Task: estimate the HSE06 result for the (010) surface of SrAuSbTe3 in P21/m (6.6 Å film).
Answer: ionization energy 4.84 eV

Q: What does optB88-vdW give for a neutral Ti antisite on the Sb site (Ti_Sb) (next to 6 Ti) in ZrTi3Sb2P2 in P3m1, trigonal (periodic cell with 32 atoms)?
A: The DOS near E_F (about ±0.4 eV) is 0.623 states/eV per atom.

Task: estimate the LDA result for the AuInSn (110) surface in F-43m, cubic (slab thickness = 4.7 Å).
Answer: surface energy per unit area 0.86 J m-2

Q: What does PBEsol give for the GaAl2N2P (11-20) surface in P3m1, trigonal (slab thickness = 6.7 Å)?
A: The surface energy per unit area is 0.86 J m-2.

Q: What does r2SCAN+rVV10 give for a neutral Hf-on-In antisite (next to 4 Hf, 2 In and 6 Ti) in Hf2Ti4In3 in C2/m (27-atom cell, from the pure elements) (remark: doubtful: it includes the strain energy of another functional's geometry)?
A: The defect formation energy is 0.98 eV.

Task: estimate the PET-OMat-S (machine-learned potential) result for a Nb substitutional on Ti (Nb_Ti) in titanium diselenide in C2/m, monoclinic (substitution level 1/12) (remark: doubtful: it includes the strain energy of another functional's geometry).
Answer: substitution energy E_sub 0.96 eV

Q: What does HSE06 give for a B substitutional on Al (B_Al) (site 2 of 2) in Sc2InAl3N6 in P-3m1, trigonal (substitution level 1/12) (remark: doubtful: it includes the strain energy of another functional's geometry)?
A: The substitution energy E_sub is 4.48 eV.

Task: estimate the PBEsol result for the L12 TiCo3 (311) surface in Pm-3m, cubic (slab thickness = 6.4 Å).
Answer: DOS near E_F (about ±0.2 eV) 1.205 states/eV per atom, spin polarisation in the vicinity of the Fermi level -52.52 % and max. atomic spin moment m_s 1.548 μB